Relaxed structures from a DFT study of Ga on As's site near the interface of Al2O3 on cation-terminated In0.5Ga0.5As(001)

They can include metastable forms and reference structures, such as a clean host or a free molecule. Learned potentials proposed many of the starting structures, and made any amorphous part.

A periodic cell (Al116As95Ga57H4In56O196, charge -1, net moment 1 μB), relaxed in HSE06:
524
Lattice="11.849 11.7451 0 -11.849 11.7451 0 0.4268 0.5867 31.418" pbc="T T T"
In -5.332 5.65 0.027
In -5.334 17.391 0.029
Ga -2.762 3.137 0.08
O -3.986 10.583 0.126
O 7.874 10.587 0.124
In -11.342 11.852 0.086
In 0.505 11.851 0.083
Ga -2.763 14.881 0.077
Ga 2.677 3.32 0.244
Ga 2.677 15.074 0.228
In -0.427 6.619 0.275
In -0.419 18.371 0.27
In -5.706 11.804 0.462
In 6.15 11.805 0.46
Ga 2.934 9.171 0.85
Ga -2.881 9.273 0.84
Ga 8.975 9.274 0.839
Ga -8.914 9.174 0.851
As 4.403 4.752 1.525
As 4.395 16.505 1.514
As -1.572 16.462 1.639
As -1.584 4.717 1.654
As -4.195 13.555 1.656
As 7.659 13.555 1.66
As -4.31 7.465 1.758
As 1.558 7.474 1.823
As -10.148 13.423 1.835
As 1.706 13.432 1.817
As -4.3 19.208 1.754
As 1.553 19.233 1.832
As -1.295 10.775 1.871
As 10.558 10.779 1.876
As -7.41 10.638 2.019
As 4.446 10.636 2.01
In 0.064 3.235 3.123
In -5.908 15.019 3.084
In 0.062 14.972 3.111
In 5.935 15.024 3.064
Ga 3.119 6.094 3.204
Ga -2.814 12.113 3.224
Ga 9.044 12.117 3.236
Ga -2.923 17.824 3.241
Ga 3.111 17.841 3.195
Ga -2.943 6.081 3.254
In -5.834 8.971 3.287
In 6.025 8.972 3.281
In 0.095 9.121 3.307
In 0.102 20.888 3.327
Ga -8.824 12.108 3.415
Ga 3.028 12.113 3.39
As 1.705 4.639 4.641
As -4.201 10.545 4.627
As 7.657 10.544 4.63
As 1.7 16.381 4.631
As -1.516 1.857 4.72
As -4.327 4.635 4.68
As -7.506 7.612 4.731
As -1.53 7.584 4.678
As 4.368 7.609 4.727
As -7.373 13.564 4.732
As -1.515 13.591 4.706
As 4.485 13.561 4.714
As -4.283 16.373 4.673
As -1.521 19.334 4.676
As -10.159 10.579 4.819
As 1.701 10.566 4.765
In 0.124 6.145 6.126
In 6.033 6.145 6.138
Ga -2.875 9.083 6.14
Ga 8.992 9.09 6.148
In -5.795 12.005 6.133
In 6.057 12.004 6.128
In 0.117 17.88 6.116
In 0.077 0.377 6.211
Ga -2.924 3.241 6.184
Ga 3.067 3.247 6.198
In -5.868 6.144 6.157
Ga -8.808 9.1 6.244
Ga 3.045 9.111 6.209
In 0.058 12.057 6.151
Ga -2.902 14.972 6.192
Ga 3.053 14.968 6.167
As -1.538 4.718 7.595
As 4.452 4.719 7.612
As -4.281 7.643 7.604
As 1.696 7.628 7.608
As 7.614 7.635 7.612
As -7.42 10.589 7.641
As -1.513 10.552 7.611
As 4.452 10.569 7.629
As 10.339 10.576 7.619
As -4.24 13.476 7.648
As 1.684 13.493 7.626
As 7.607 13.474 7.646
As -1.498 16.441 7.617
As 4.403 16.429 7.644
As 1.666 1.846 7.712
As 1.663 19.349 7.65
Ga 3.039 6.143 9.084
Ga -2.894 6.182 9.06
In -5.855 9.1 9.111
In 0.07 9.059 9.072
In 6.028 9.093 9.111
Ga -2.867 12.004 9.102
Ga 3.051 12.014 9.09
Ga 8.975 12.009 9.121
Ga -8.791 12.065 9.112
In -5.856 14.958 9.098
In 0.078 14.954 9.096
In 6.006 14.954 9.101
Ga -2.867 17.907 9.083
Ga 3.044 17.89 9.108
In 0.064 20.842 9.097
In -0.005 3.339 9.212
As -4.234 4.694 10.548
As 4.456 7.598 10.541
As 1.663 10.535 10.536
As -10.186 10.569 10.549
As -4.232 16.439 10.549
Ga 1.815 4.703 10.556
As -1.533 7.606 10.557
As -4.225 10.527 10.572
As 7.62 10.538 10.583
As -7.401 13.476 10.595
As -1.495 13.469 10.576
As 4.408 13.489 10.565
As 10.323 13.465 10.596
As 1.66 16.443 10.566
As 4.422 19.336 10.575
As -1.503 19.351 10.577
Ga 3.032 3.232 12.006
In 0.016 6.016 11.956
Ga -2.889 9.036 12.03
Ga 3.009 9.006 11.957
Ga 8.963 9.043 12.047
In -5.778 12.037 12.019
In 6.027 12.029 12.023
Ga -2.861 14.977 12.012
Ga 3.028 14.97 12.004
Ga 8.961 14.96 12.034
Ga 3.007 20.805 11.978
In -5.803 6.146 12.063
In 6.031 6.143 12.065
In 0.093 11.986 12.054
In 11.95 12.026 12.08
In 0.091 17.901 12.078
As -7.439 10.514 13.367
As 4.379 10.493 13.359
As 1.691 1.79 13.515
As 4.463 4.626 13.514
As 1.643 7.549 13.469
As -1.52 10.476 13.492
As 10.322 10.503 13.499
As -4.205 13.542 13.496
As 1.652 13.547 13.483
As 7.595 13.535 13.498
As -1.483 16.398 13.541
As 4.415 16.407 13.485
As -1.524 4.632 13.561
As -4.197 7.573 13.579
As -4.198 19.319 13.578
As 1.666 19.394 13.552
Ga -8.769 11.996 14.79
Ga 3.067 12 14.765
Ga 3.068 6.098 14.91
In -5.855 9.134 14.882
In 5.984 9.132 14.879
Ga -2.843 12.024 14.894
Ga 8.983 12.036 14.902
Ga 3.054 17.867 14.94
In -0.016 8.942 15.002
In -5.833 14.944 15.024
In 5.959 14.939 15.002
In 0.093 3.209 15.067
Ga -2.842 6.05 15.084
In 0.087 14.966 15.081
Ga -2.821 17.813 15.074
In -0.038 20.754 15.052
As -10.25 10.69 16.243
As 1.583 10.678 16.205
As -4.391 10.757 16.308
As 7.443 10.757 16.309
As -7.315 13.222 16.342
As 4.505 13.217 16.337
As 4.497 7.563 16.368
As 4.507 19.313 16.378
As 1.77 4.692 16.476
As -1.469 13.344 16.485
As 10.368 13.351 16.487
As 7.621 16.276 16.541
As 1.762 16.445 16.49
As -4.176 16.289 16.555
As -1.45 7.434 16.666
As -1.45 19.196 16.676
Ga 2.899 9.048 17.407
Ga 2.903 20.787 17.422
Ga -3.081 9.102 17.491
Ga 8.757 9.108 17.496
Ga -8.767 14.652 17.633
Ga 3.076 14.653 17.638
In -5.438 6.445 17.799
In 6.412 6.447 17.79
In 0.411 0.51 18.008
In 0.423 12.243 18.002
Ga -2.957 14.564 18.018
Ga 8.866 14.566 18.006
O 1.54 7.99 18.166
O 1.543 19.731 18.178
In 0.504 6.18 18.279
In -5.749 12.142 18.279
In 6.094 12.137 18.277
In 0.487 17.934 18.296
O -4.457 8.152 18.391
O 7.383 8.157 18.393
O 1.631 2.123 18.592
O 1.629 13.866 18.593
O -3.989 13.239 18.935
O 7.85 13.235 18.933
H -2.219 3.708 19.032
O -7.505 15.077 18.956
O 4.344 15.077 18.955
H -2.174 15.426 19.05
O -9.001 10.006 19.102
O 2.837 10.014 19.089
O -3.074 10.15 19.118
O 8.769 10.152 19.122
O 3.393 6.019 19.522
O 3.396 17.764 19.523
Al 1.38 8.976 19.595
O -7.481 12.445 19.611
O 4.365 12.446 19.606
Al 1.382 20.726 19.601
O -6.091 10.253 19.676
O 5.75 10.252 19.678
O 0.742 4.629 19.76
Al 4.598 4.837 19.796
Al -4.603 9.292 19.752
Al 7.238 9.294 19.755
O 0.742 16.373 19.763
Al 4.6 16.581 19.798
O -5.764 17.578 19.787
O 6.087 17.576 19.794
O -0.308 9.349 19.854
O -0.186 11.775 19.927
O 11.664 11.772 19.933
O -0.309 21.091 19.856
Al 1.181 2.965 20.073
Al -1.633 10.636 20.123
Al 10.215 10.636 20.126
Al -7.776 10.787 20.148
Al 4.064 10.787 20.142
Al 1.179 14.708 20.075
O -0.028 6.968 20.471
O -0.036 18.707 20.472
Al -7.444 13.994 20.58
Al 4.404 13.993 20.58
O -0.348 2.503 20.829
Al -3.805 13.224 20.752
Al 8.042 13.223 20.751
O -0.348 14.247 20.834
O -5.542 13.957 20.905
O 6.305 13.956 20.906
Al 3.127 6.812 21.001
O 2.304 8.323 20.954
Al 3.128 18.557 21.002
O 2.298 20.064 20.961
O 2.628 2.937 21.094
O -2.244 12.234 21.114
O 9.603 12.235 21.114
O 2.628 14.681 21.094
Al 0.487 5.52 21.241
O -4.622 8.208 21.193
O 7.225 8.208 21.194
Al 0.487 17.263 21.245
Al -0.805 8.344 21.34
Al -0.806 20.088 21.342
Al -5.62 6.712 21.357
Al 6.229 6.711 21.353
O -2.225 9.535 21.407
O -7.064 15.771 21.382
O 4.784 15.769 21.384
O -2.226 21.28 21.408
O -3.246 14.843 21.504
O 8.602 14.842 21.502
Al -0.39 12.581 21.61
Al 11.458 12.583 21.613
O -8.624 10.627 21.803
O 3.221 10.629 21.797
Al -1.519 3.284 21.945
O -4.466 11.94 21.929
O 7.381 11.938 21.928
Al -1.519 15.029 21.95
Al -5.105 15.435 21.911
Al 6.744 15.435 21.911
O 2.15 5.663 21.993
O 4.584 6.929 21.985
O 2.15 17.407 21.994
O 4.584 18.676 21.987
O -0.857 4.911 22.23
O -7.507 12.95 22.178
O 4.341 12.947 22.177
O -0.857 16.656 22.234
Al 3.1 4.087 22.437
O -10.57 12.673 22.385
O 1.278 12.673 22.385
Al 3.1 15.831 22.438
O -4.883 17.186 22.353
O 6.966 17.185 22.355
O -1.919 7.392 22.47
Al -3.32 8.552 22.488
O 0.376 9.045 22.529
Al 2.191 9.255 22.467
O -1.921 19.137 22.472
Al -3.322 20.297 22.489
O 0.375 20.79 22.53
Al 2.191 21 22.471
Al -5.827 12.843 22.611
Al 6.021 12.842 22.611
Al -2.828 11.494 22.8
Al 9.02 11.494 22.799
Al -8.943 12.117 22.816
Al 2.904 12.116 22.816
O -0.943 11.437 23.007
O 10.905 11.437 23.008
O -0.808 2.335 23.264
O -0.809 14.082 23.269
O -5.284 14.443 23.358
O 6.564 14.443 23.358
Al -1.533 6.031 23.487
Al -1.534 17.777 23.489
O 1.64 3.749 23.61
O 2.918 8.105 23.628
O 1.639 15.493 23.61
O 2.918 19.849 23.632
O 4.187 4.763 23.696
O -3.263 9.962 23.657
O 8.585 9.963 23.657
O 4.187 16.508 23.697
Al 1.062 2.065 23.784
Al 3.839 6.566 23.796
O -4.215 7.69 23.831
O 7.634 7.69 23.832
Al -0.007 10.225 23.809
Al 1.06 13.81 23.784
Al 3.838 18.311 23.798
Al -0.008 21.97 23.809
Al -4.53 5.988 24.038
O -2.962 12.898 23.956
O 8.887 12.9 23.954
Al -4.531 17.733 24.037
O 1.824 10.33 24.063
O 1.823 22.075 24.065
O -2.862 5.182 24.244
O -2.863 16.927 24.245
O -0.066 6.361 24.442
O -5.636 12.21 24.38
O 6.213 12.21 24.38
O -9.022 13.032 24.359
O 2.828 13.032 24.358
O -0.066 18.107 24.442
Al -4.467 13.517 24.589
Al 7.381 13.518 24.589
Al 1.215 5.11 24.724
O 5.302 6.817 24.739
Al 1.215 16.855 24.724
O 5.302 18.562 24.739
Al -1.509 13.44 24.918
Al 10.341 13.44 24.916
Al -3.643 8.947 25.088
Al 8.206 8.947 25.088
Al 2.43 8.977 25.088
Al 2.43 20.723 25.09
O 0.27 1.464 25.235
O 2.658 5.946 25.247
O -0.793 9.565 25.233
O 0.27 13.207 25.236
Al -6.785 16.425 25.243
Al 5.066 16.424 25.243
O -5.023 16.543 25.243
O 6.828 16.544 25.244
O 2.658 17.69 25.247
O -0.793 21.31 25.235
O -5.465 9.557 25.396
O 6.384 9.557 25.396
O -2.344 7.575 25.551
O -2.344 19.32 25.55
Al -3.286 4.152 25.722
Al -0.419 7.774 25.701
Al -3.288 15.897 25.722
Al -0.419 19.52 25.702
O -1.582 3.372 25.803
O -1.584 15.117 25.804
Al -6.425 8.17 25.891
Al 5.425 8.169 25.891
Al -5.731 11.24 25.865
Al 6.119 11.24 25.864
Al -8.124 13.227 25.881
Al 3.726 13.226 25.88
O -3.979 14.27 26.044
O 7.872 14.271 26.043
O -7.206 14.798 25.966
O 4.645 14.797 25.966
O 1.274 8.319 26.207
O 3.754 8.766 26.208
O 1.274 20.064 26.209
O 3.755 20.511 26.211
O 1.06 4.317 26.31
O -2.068 12.26 26.296
O 9.782 12.26 26.293
O 1.06 16.061 26.309
O -7.232 11.835 26.543
O 4.618 11.834 26.543
O -3.225 9.713 26.679
O 8.624 9.713 26.679
Al -1.532 10.517 26.69
Al 10.317 10.518 26.69
Al 0.773 1.06 26.836
Al 0.773 12.804 26.837
O 4.549 5.38 26.904
O 4.55 17.124 26.904
Al 2.642 5.119 27.013
Al 2.642 16.863 27.012
Al -0.396 3.674 27.099
O -0.687 6.579 27.054
Al -2.45 6.668 27.055
O -5.258 7.487 27.084
O 6.592 7.486 27.084
O 0.28 11.187 27.058
O -9.424 13.245 27.12
O 2.426 13.244 27.12
Al -0.397 15.417 27.098
O -0.687 18.324 27.054
Al -2.45 18.413 27.054
O 0.281 22.933 27.059
O -4.865 12.066 27.219
O 6.986 12.066 27.218
O -3.12 5.069 27.256
O -3.122 16.815 27.255
Al -3.361 13.056 27.384
Al 8.49 13.057 27.383
Al 2.63 8.106 27.589
Al 2.63 19.85 27.591
Al -6.981 15.432 27.733
Al 4.869 15.431 27.732
O -0.265 2.075 27.876
O -0.264 13.819 27.877
O 1.945 6.467 27.978
Al -4.193 8.858 28.022
Al 7.657 8.859 28.022
O 1.945 18.21 27.977
Al 5.613 6.353 28.128
Al 5.613 18.099 28.128
O 3.12 3.826 28.204
O -0.997 9.468 28.202
O 3.12 15.57 28.202
O -0.997 21.214 28.201
Al 0.287 6.218 28.447
O 4.189 7.578 28.403
O -5.762 9.718 28.439
O 6.088 9.718 28.438
Al -6.406 12.141 28.354
Al 5.446 12.14 28.354
Al 0.286 17.962 28.446
O 4.188 19.323 28.406
O -2.964 7.486 28.462
O -6.918 13.864 28.471
O 4.933 13.864 28.47
O -3.112 14.448 28.523
O 8.736 14.447 28.524
O -5.586 16.389 28.48
O 6.264 16.39 28.48
O -2.963 19.232 28.461
Al 0.403 10.413 28.604
Al 0.403 22.16 28.605
O -0.07 4.506 28.689
O 1.998 9.538 28.677
Al -3.849 15.999 28.723
Al 8.001 15.999 28.724
O -0.075 16.251 28.686
O 1.997 21.283 28.678
Al -8.746 13.716 28.755
Al 3.104 13.715 28.753
O -2.581 12.1 28.855
O 9.272 12.1 28.851
O -8.109 11.918 29.138
O 3.743 11.918 29.138
Al -1.199 13.116 29.248
Al 10.652 13.117 29.249
Al -1.835 8.493 29.448
Al -6.629 8.579 29.423
Al 5.22 8.579 29.422
Al -1.834 20.239 29.447
O -3.377 9.537 29.49
O 8.473 9.537 29.49
O -0.38 7.205 29.676
O -0.039 11.755 29.726
O -0.379 18.952 29.674
O -0.038 23.501 29.728
O -5.652 7.127 29.752
O 6.195 7.125 29.753
Al -8.792 10.489 29.754
Al 3.058 10.489 29.753
Al -3.761 11.185 29.781
Al 8.094 11.186 29.78
O -5.318 12.048 29.836
O 6.537 12.048 29.834
O 1.737 2.134 29.913
O 1.738 13.88 29.911
Al 0.657 3.54 30.024
Al 0.656 15.284 30.018
O -3.534 4.771 30.444
O -3.535 16.515 30.442
O -0.945 2.68 30.555
O -7.644 9.393 30.577
O 4.205 9.392 30.576
O -0.945 14.423 30.553
H -7.706 15 30.688
H 4.148 15.01 30.677
O 1.505 4.648 31.072
O 1.505 16.4 31.057
O -1.402 8.801 31.176
O -9.676 10.787 31.24
O 2.173 10.787 31.239
O -1.393 20.553 31.173
